First-principles data

Mo5CuAl2 (P-4m2), neutral Cu vacancy, 32-atom cell, from the pure elements by PBEsol => E<sub>f</sub> 1.48 eV
HfTi<sub>4</sub>S<sub>10</sub> (No. 164), neutral titanium self-interstitial, 60-atom host supercell, chemical potentials taken from the elemental phases by PET-OMAD-S+D3(BJ) (machine-learned potential) => E<sub>f</sub> -2.94 eV
Mg<sub>2</sub>Y<sub>3</sub> (No. 123), neutral yttrium-on-magnesium antisite defect (site 1 of 2), 40-atom simulation cell, Y-rich chemical potentials by MS0 (remark: doubtful: it includes the strain energy of another functional's geometry) => E<sub>f</sub> 0.76 eV
SrPd<sub>3</sub>P (No. 12), neutral palladium-on-strontium antisite defect, 30-atom host supercell, chemical potentials taken from the elemental phases by PBEsol => E<sub>f</sub> 3.53 eV
PtSnTa2Se8 (P3m1), neutral Ta vacancy (site 1 of 2), 36-atom cell, from the pure elements by rev-vdW-DF2 => E<sub>f</sub> 2.98 eV
Zr<sub>2</sub>RuGa<sub>3</sub> (No. 194), neutral missing ruthenium atom, 36-atom host supercell, chemical potentials taken from the elemental phases by PBEsol => E<sub>f</sub> 2.38 eV
Sc<sub>8</sub>Te (No. 189), neutral missing scandium atom (11-fold site), 27-atom simulation cell, Sc-rich chemical potentials by PET-OMAD-S (machine-learned potential) => E<sub>f</sub> 1.61 eV
Au<sub>4</sub>Cu (No. 139), neutral gold-on-copper antisite defect, 25-atom simulation cell, Au-rich chemical potentials by PBEsol => E<sub>f</sub> 0.20 eV
ZrTiNbN<sub>3</sub> (No. 15), neutral zirconium-on-niobium antisite defect, 36-atom host supercell, chemical potentials taken from the elemental phases by vdW-DF (remark: doubtful: it includes the strain energy of another functional's geometry) => E<sub>f</sub> -1.24 eV
HfCrRuAl (F-43m), neutral Al vacancy, 32-atom cell, from the pure elements by LDA (remark: doubtful: it includes the strain energy of another functional's geometry) => E<sub>f</sub> 5.00 eV
CaLaCo4 (F-43m), neutral La vacancy, 24-atom cell, from the pure elements by HSE06 (remark: doubtful: it includes the strain energy of another functional's geometry) => E<sub>f</sub> -2.37 eV
Sr<sub>5</sub>Pd<sub>2</sub>Sn (No. 69), neutral tin-on-palladium antisite defect, 32-atom host supercell, chemical potentials taken from the elemental phases by LDA (remark: doubtful: it includes the strain energy of another functional's geometry) => E<sub>f</sub> -0.42 eV
Cd3Zn4S7 (Cm), neutral Cd vacancy (site 1 of 3), 28-atom cell, from the pure elements by r2SCAN => E<sub>f</sub> 4.33 eV
A15 Zr3Au (Pm-3n), neutral Au-on-Zr antisite, 32-atom cell, Zr-rich by PET-OMAD-S (machine-learned potential) => E<sub>f</sub> 1.75 eV
BaGa (I4/mmm), neutral Ga vacancy, 64-atom cell, Ba-rich by r2SCAN (remark: doubtful: the cells may differ in a second way, such as a distortion that only some of them made, so their differences needn't come from the stated change) => E<sub>f</sub> 0.20 eV
Sr<sub>5</sub>Al<sub>6</sub> (No. 187), neutral missing strontium atom (16-fold site), 33-atom simulation cell, Al-rich chemical potentials by r2SCAN-L (remark: doubtful: it includes the strain energy of another functional's geometry) => E<sub>f</sub> 0.71 eV
InGaAlP<sub>3</sub> (No. 6), neutral indium-on-phosphorus antisite defect (next to 1 Al, 1 Ga and 2 In), 24-atom host supercell, chemical potentials taken from the elemental phases by r2SCAN+SOC (remark: doubtful) => E<sub>f</sub> 3.20 eV
Ga<sub>2</sub>AlSb<sub>3</sub> (No. 25), neutral missing antimony atom (site 1 of 4), 24-atom host supercell, chemical potentials taken from the elemental phases by HSE06 (remark: doubtful: it includes the strain energy of another functional's geometry) => E<sub>f</sub> 3.71 eV
Sr2LuNbO6 (P21/c), neutral Sr vacancy, 40-atom cell, from the pure elements by PBEsol => E<sub>f</sub> 8.78 eV
Y<sub>2</sub>MnPt<sub>3</sub>Si<sub>4</sub> (No. 115), neutral missing platinum atom (4-fold site), 30-atom host supercell, chemical potentials taken from the elemental phases by MACE-MPA-0 (machine-learned potential) => E<sub>f</sub> 3.25 eV
Ta<sub>2</sub>NbWS<sub>8</sub> (No. 187), neutral niobium-on-tantalum antisite defect, 36-atom host supercell, chemical potentials taken from the elemental phases by mBEEF (remark: doubtful: it includes the strain energy of another functional's geometry) => E<sub>f</sub> -0.10 eV
SrNiSi<sub>2</sub> (No. 160), neutral hydrogen interstitial, 32-atom host supercell, chemical potentials taken from the elemental phases by PBEsol => E<sub>f</sub> -0.38 eV
rock-salt PbPo, neutral lead-on-polonium antisite defect, 32-atom simulation cell, Po-rich chemical potentials by r2SCAN (remark: doubtful) => E<sub>f</sub> 2.46 eV
Ca<sub>2</sub>Zn<sub>3</sub>GaGe<sub>4</sub> (No. 115), neutral carbon interstitial, 30-atom host supercell, chemical potentials taken from the elemental phases by r2SCAN+D3(BJ)-ATM => E<sub>f</sub> 2.57 eV